DFT results

* C₂Hf₃ScTe₂ in #164, P-3m1-type order, 0% pairs of dissimilar atoms: rMS-RPBEl (remark: doubtful: it includes the strain energy of another functional's geometry) formation energy -0.9 eV per atom
* Hg₂Mn₂SeTe₃ in #8: MACE-MPA-0 (machine-learned potential) formation energy -0.2 eV per atom
* Co₉Ta₂W in #160: LDA (remark: doubtful: it includes the strain energy of another functional's geometry) formation energy -0.3 eV per atom
* AgZnInTe3 in Cm: HSE06 (remark: doubtful: it includes the strain energy of another functional's geometry) formation energy -0.5 eV per atom
* Ru₈W in #139: r2SCAN formation energy 0.1 eV per atom
* CoGa₂Sc₂ in #38: r2SCAN formation energy -0.5 eV per atom
* Zr2Co2Cu in C2/c: HSE06 formation energy 0.0 eV per atom
* Mg₄NiPd₇Zr₄ in #8: optPBE-vdW (remark: doubtful: it includes the strain energy of another functional's geometry) formation energy -0.6 eV per atom
* AmI2 in P21/c: r2SCAN formation energy -1.8 eV per atom
* Co₂Hf₂Zn in #127: r2SCAN formation energy -0.2 eV per atom
* BaCd₃O₄ in #65: vdW-DF2 formation energy -1.7 eV per atom
* Be₃Cd₃SeTe₅ in #156: HSE06 formation energy -0.5 eV per atom
* MoSSe₃Ti in #6: TM (remark: doubtful: it includes the strain energy of another functional's geometry) formation energy -0.9 eV per atom
* K₂O₄PTl in #44: SCAN formation energy -2.2 eV per atom
* AsBiFe₂NSr₂ in #8: PET-OMat-S (machine-learned potential) formation energy -0.5 eV per atom
* CoFe₄Tl₅ in #123: LDA formation energy 0.7 eV per atom
* NbZr3SnO10 in R3m: r2SCAN formation energy -3.1 eV per atom
* Si₃Y in #139: MACE-MPA-0 (machine-learned potential) formation energy -0.4 eV per atom
* GdCuO2 in R-3m: PBEsol formation energy -2.4 eV per atom
* LiSeAsO in Cm: LDA (remark: doubtful: it includes the strain energy of another functional's geometry) formation energy -1.0 eV per atom
* AlCo₃Ge₂Mo₂W in #6: PBEsol formation energy -0.1 eV per atom
* C₁₈H₁₀F₂N₂Te₄ in #2: r2SCAN-L (remark: doubtful: it includes the strain energy of another functional's geometry) formation energy -0.1 eV per atom
* BiHfSc in #129: PET-OMAD-S (machine-learned potential) formation energy -0.5 eV per atom
* HfTa2S2Se4 in P3m1: LDA (remark: doubtful: it includes the strain energy of another functional's geometry) formation energy -1.0 eV per atom
* Al₃GaN₃Sb in #156: SevenNet-0 (machine-learned potential) (remark: doubtful: it includes the strain energy of another functional's geometry) formation energy -0.9 eV per atom
* C₃Hf₂Nb₂ in #160: MACE-MPA-0 (machine-learned potential) formation energy -0.7 eV per atom
* Au₂PSe in #166: RPA@r2SCAN formation energy 0.2 eV per atom
* RbF5 in I41/amd: PET-MAD-S 1.6 (machine-learned potential) (remark: doubtful: it relaxed to a cell whose proportions differ from the given one's by over 8%) formation energy -1.0 eV per atom
* AsBa₂InSn in #11: r2SCAN formation energy -1.0 eV per atom
* NpCl4 in I41/amd: PBEsol formation energy -1.6 eV per atom; vs measured: formation enthalpy = -992 kJ/mol (tetragonal, 298 K)
* Al₆CoNbW in #3: vdW-DF2 (remark: doubtful: it includes the strain energy of another functional's geometry) formation energy -0.2 eV per atom
* CNb₂Se₂ in #166, initialized in the R-3m phase: vdW-DF3-opt2 formation energy -0.9 eV per atom